Calculated properties

Compound; Case; Functional; Remark; Valence band maximum below the vacuum level [eV]
Ge3S2Se4; sheet; r2SCAN; doubtful; 6.07
PtSe₂ (platinum diselenide); 2D slab, -0.5% uniaxial strain in its plane, at right angles to a shortest lattice vector; LAK; -; 5.98
TiS2; sheet, on the lattice of SnS2; PBEsol; -; 6.34
Ga₆S₃Se₂Te; 2D slab, +1.6% uniaxial strain along a shortest lattice vector; PBEsol; doubtful; 6.04
BiSbTe₃; 2D slab; rev-vdW-DF2; -; 5.31
AlInO₃; 2D slab, on the lattice of GaAlO3; HSEsol; doubtful; 9.77
PtSe₈SnZr₂; 2D slab; PBE; -; 5.39
Ge2SeTe; sheet, +2% uniaxial strain in its plane, at right angles to a shortest lattice vector; LDA; -; 4.49
BiSbS3; sheet, +1.5% biaxial strain in its plane; HSE06@PBE; doubtful; 6.57
Sc₂SnTe₄; 2D slab; PBE; -; 5.15
GeSb₂Te₄ (GST124); 2D slab; LAK; -; 5.02
Sb₄Se₃Te₃; 2D slab, -1.5% biaxial strain in its plane; rSCAN; -; 5.13